With hybrid DFT (HSE06), we obtain for TiNbAgAl5 (space group P4/mmm) a density of states within about 0.2 eV of the Fermi level of 0.505 states/eV per atom.
With r2SCAN+SOC, we obtain for nickel copper telluride (NiCuTe) (space group F-43m) a density of states within about 0.2 eV of the Fermi level of 0.521 states/eV per atom and a mean Fermi velocity of 5.875 10⁵ m/s.